Calculations on Ca3SnSe4 (calcium tin selenide) (Pm-3m) with vdW-DF3-opt2 yield a θD^el of 300.9 K. With HSE06, we obtain for Y on the Ba site (site 1 of 2) in BaTiO3 (barium titanium oxide) (C2221) (1 in 6) (remark: doubtful) a net spin magnetisation per cell of 0.500 μ_B and a highest spin magnetic moment among all atomic sites of 0.328 μ_B. Calculations on ZrPt5Zn4 intermetallic (P4/mmm) with PBEsol yield a formation energy of -0.65 eV atom⁻¹. With TASK, we obtain for a neutral As vacancy (site 3 of 4) in In4Al3As4Sb3 (Imm2) (28-atom cell) a calculated electronic gap between occupied and empty levels of 0.000 eV. Calculations on the (110) surface of CrRh (P4/mmm) (11.1 Å film) with MACE-MPA-0 (machine-learned potential) yield a γ_surf of 2.29 J m-2. Calculations on a two-dimensional structure of Te2Se (R3m) (1 layer) with HSEsol yield a conduction-band effective mass of 0.11 m_e. With MS1, we obtain for ThPbBr6 (thorium lead bromide) (P-31c) (remark: doubtful: it includes the strain energy of another functional's geometry) a formation energy of -1.51 eV atom⁻¹. Calculations on the (010) surface of RaAg2SnS4 (radium silver tin sulfide) (I222) (3.6 Å film) with SCAN+rVV10 yield an E_vac − E_VBM of 5.97 eV. With HSE06, we obtain for a neutral Te-on-Sn antisite defect in La4SnPTe2 (P2/m) (32-atom cell) a density of states within about 0.4 eV of the Fermi energy of 0.335 states/eV per atom. Calculations on the (001) surface of TaV2Si6 (C222) (12.8 Å film) with PBEsol yield a density of states within about 0.2 eV of the Fermi energy of 0.609 states/eV per atom. Calculations on the (101) surface of Fe8Sn intermetallic (I4/mmm) (12.9 Å film) with HSE06 (remark: doubtful: it includes the strain energy of another functional's geometry) yield a γ_surf of -1.48 J m-2. With SevenNet-l3i5 (machine-learned potential), we obtain for ordered Sr0.5Ca0.5AgF4 (I422) a K0 of 61 GPa. With HSE06, we obtain for the (001) surface of Ag4Al7 intermetallic (C2/m) (19.7 Å film) an E_vac − EF of 4.33 eV. Calculations on the (100) surface of SrPdNiAl5 intermetallic (Imm2) (10.1 Å film) with optPBE-vdW yield a density of states within about 0.2 eV of the Fermi energy of 0.564 states/eV per atom. Calculations on As on the Te site (site 3 of 6) in Sc2Ge3Te6 (Cm) (1 in 18) with r2SCAN+rVV10 yield a density of states within about 0.4 eV of the Fermi energy of 0.166 states/eV per atom. Calculations on a neutral Rh vacancy in SrMgRh2Ge2 (P4mm) (24-atom cell) with PBEsol yield a density of states within about 0.4 eV of the Fermi energy of 0.445 states/eV per atom.